Calculated properties

B8 Ta3 Ti1 in No. 191 by r²SCAN => density 10.46 g/cm³, formation energy ΔEcp relative to the most competing phases 39 meV per atom, atomisation energy per atom 7.31 eV atom⁻¹, density of states at the Fermi level 0.25 per eV per atom
Na1 Ni2 O4 in No. 11 by r2SCAN+U => density 4.42 g/cm³, formation energy ΔEcp relative to the most competing phases -10 meV per atom
Ge2 W1 in No. 62, nonmagnetic calculation by r²SCAN => density 11.58 g/cm³, atomisation energy per atom 5.17 eV atom⁻¹, density of states at the Fermi level 0.111 per eV per atom; vs measured: Ge2 W1 (MoSi2 type, I4/mmm): density = 12.1 g/cm³ (X-ray density, Ge-rich limit of homogeneity range, X-ray powder diffraction)
C3 Ga1 N1 Si3 in No. 6 by r²SCAN => density 4.03 g/cm³, formation energy ΔEcp relative to the most competing phases 48 meV per atom, atomisation energy per atom 5.96 eV atom⁻¹